crystal	case	theory	remark	arsenic-75 quadrupolar coupling constant CQ [MHz]
ZB gallium arsenide	Sn(Ga)-Vac(Ga) complex, charge -1, spin 1/2, about C1 symmetry, nucleus: As with 3 Ga at 2.45 to 2.46 Å, with the most spin	PBEsol on HSE06 geometries	probably depends on the cell's size; sensitive to the k-mesh; rough, as it's sensitive to the k-mesh	28.9